Calculated properties

Compound & Space group & Theory & Result \\
\hline
GdCd$_{3}$ & P6$_{3}$/mmc & DFT-r2SCAN & bulk elastic modulus 61 GPa \\
K$_{4}$Mg$_{3}$H$_{10}$ & I4/mmm & the RPA on a reaction (on r2SCAN's orbitals) & RPA H$_{2}$ removal energy averaged over the entire H$_{2}$ content 1.25 eV per molecule \\